Simulation summary

r2SCAN+rVV10 gives Zr(NEtMe)4 adsorbed on GaN(0001), with OH on three in four of the top Ga atoms and H2O on the rest (coverage 0.95 per nm², intact) (remark: the slab has an unscreened polarization field; the surface is metastable, as it has a lower form; at best metastable, as a reacted form is lower in r2SCAN+rVV10) a shortest bond from adsorbate Zr to surface O of 2.47 Å, a shortest H···N hydrogen-bond distance (surface O-H donor) of 1.85 Å, a largest Zr-N bond length change, adsorbed minus free molecule of 0.088 Å, a largest C-N bond length change, adsorbed minus free molecule of 0.019 Å and a largest C-H bond length change, adsorbed minus free molecule of -0.011 Å.